{"compound": "Cu5In2", "space_group": "Cccm", "system": "on the lattice of Ag5In2", "method": "r²SCAN-L", "remark": "doubtful: a control may not isolate what it is meant to, or may not be quite as described", "density of states within about 0.4 eV of the Fermi level [states/eV per atom]": 0.359}
{"compound": "Ba4 Pd1 Rh1 Sr6", "space_group": "Pmmm", "method": "DFT (PBEsol)", "density of states within about 0.4 eV of the Fermi level [states/eV per atom]": 1.043}
{"compound": "Nb2 P4 Si4 Ta1 W1", "space_group": "I4mm", "method": "rev-vdW-DF2", "density of states within about 0.4 eV of the Fermi level [states/eV per atom]": 0.241}
{"compound": "Ca3 Ga2 Ru2 Sr1", "space_group": "Cm", "system": "+3.38% [010]/[100] shear strain", "method": "r²SCAN+SOC", "density of states within about 0.4 eV of the Fermi level [states/eV per atom]": 0.641}
{"compound": "Pt1 Se6 Sn1 V1", "space_group": "Cm", "system": "opposite spins on successive (001) layers", "method": "r²SCAN+D3(BJ)", "density of states within about 0.4 eV of the Fermi level [states/eV per atom]": 0.469, "largest spin moment on one atom [μB]": 1.641}
{"compound": "Mo1 Te8 Ti1 W2", "space_group": "P3m1", "system": "+0.8% uniaxial strain parallel to [1-100]", "method": "mBEEF", "density of states within about 0.4 eV of the Fermi level [states/eV per atom]": 0.250}
{"compound": "C2 Cd1 Zr3", "space_group": "P63/mmc", "method": "hybrid DFT (HSE06)", "density of states within about 0.4 eV of the Fermi level [states/eV per atom]": 0.327}
{"compound": "Hg5 S7 Sn2", "space_group": "C2/m", "system": "at 2 GPa", "method": "SCAN", "density of states within about 0.4 eV of the Fermi level [states/eV per atom]": 0.237}
{"compound": "Hf2 Si1 Zn3", "space_group": "Fmmm", "method": "DFT (PBEsol)", "density of states within about 0.4 eV of the Fermi level [states/eV per atom]": 0.322}
{"compound": "güggenite (MgCu2O3)", "system": "+1.5% [100]/[001] shear strain", "method": "AM05", "density of states within about 0.4 eV of the Fermi level [states/eV per atom]": 0.372, "energy relative to the unstrained cell [meV/atom]": 0.409, "shear stress [GPa]": 0.853}
{"compound": "Mn3Co2PtNi2", "space_group": "Fmm2", "system": "+1.2% biaxial strain in the (001) plane", "method": "DFT (r2SCAN)", "remark": "doubtful: it relaxed to a cell whose proportions differ from the given one's by over 8%", "density of states within about 0.4 eV of the Fermi level [states/eV per atom]": 0.634, "largest spin moment on one atom [μB]": 3.839, "energy relative to the unstrained cell [meV/atom]": 2.583, "mean in-plane stress, positive in tension [GPa]": 2.603}
{"compound": "N1 Ti1", "space_group": "P63/mmc", "method": "hybrid DFT (HSE06)", "density of states within about 0.4 eV of the Fermi level [states/eV per atom]": 0.219}
{"compound": "Hf1 Nb1 Pt2 Te8", "space_group": "C2/m", "method": "rVV10", "density of states within about 0.4 eV of the Fermi level [states/eV per atom]": 0.489, "shear modulus (Hill average) [GPa]": 22.37, "Young's modulus (Hill average) [GPa]": 56.60, "Poisson's ratio (Hill average)": 0.265}
{"compound": "Y6N5F", "space_group": "C2/m", "system": "+2% biaxial strain in the (001) plane, other dimensions held", "method": "optB88-vdW", "density of states within about 0.4 eV of the Fermi level [states/eV per atom]": 0.221}
{"compound": "La2 Sc1 Te1", "space_group": "Cmme", "system": "cell parameters taken from La2BiTe", "method": "hybrid DFT (HSE06)", "density of states within about 0.4 eV of the Fermi level [states/eV per atom]": 1.046}
{"compound": "InB5P3As3", "space_group": "Cm", "system": "+1.5% shear strain between [100] and [010]", "method": "DFT (PBEsol)", "density of states within about 0.4 eV of the Fermi level [states/eV per atom]": 0.119, "energy relative to the unstrained cell [meV/atom]": 0.824, "shear stress [GPa]": 1.218}
{"compound": "C1 Hf4 N3", "space_group": "C2/c", "system": "+4.5% [010]/[100] shear strain", "method": "optB88-vdW", "density of states within about 0.4 eV of the Fermi level [states/eV per atom]": 0.263}
{"compound": "Fe2Rh5Cu", "space_group": "I4/mmm", "method": "DFT (PBEsol)", "density of states within about 0.4 eV of the Fermi level [states/eV per atom]": 1.197, "largest spin moment on one atom [μB]": 2.870}
{"compound": "As2 Hf1", "space_group": "Pnma", "method": "hybrid DFT (HSE06)", "density of states within about 0.4 eV of the Fermi level [states/eV per atom]": 0.089}
{"compound": "Mo3 Se3 Te5 V1", "space_group": "P3m1", "system": "at 6 GPa", "method": "r²SCAN+rVV10", "density of states within about 0.4 eV of the Fermi level [states/eV per atom]": 0.134, "spin polarisation near the Fermi level [%]": -23.22, "largest spin moment on one atom [μB]": 1.000}
{"compound": "C6 Ti2 V3 W1", "space_group": "C2/m", "method": "DFT (PBEsol)", "density of states within about 0.4 eV of the Fermi level [states/eV per atom]": 0.419}
{"compound": "S7 Sn3 Te1 Ti1", "space_group": "P3m1", "system": "uniaxial [11-20] strain of +2.4%, laterally clamped", "method": "r²SCAN+rVV10", "remark": "doubtful: the average over energy may be far from the value at the Fermi level itself, and can even change the other way", "density of states within about 0.4 eV of the Fermi level [states/eV per atom]": 0.272}
{"compound": "La1 O4 Sr1 V1", "space_group": "Cmmm", "method": "DFT (PBEsol)", "density of states within about 0.4 eV of the Fermi level [states/eV per atom]": 0.348, "spin polarisation near the Fermi level [%]": 54.42, "largest spin moment on one atom [μB]": 1.355}
{"compound": "Au1 Cu1 In1 Ni1", "space_group": "F-43m", "method": "r²SCAN-L", "density of states within about 0.4 eV of the Fermi level [states/eV per atom]": 0.431}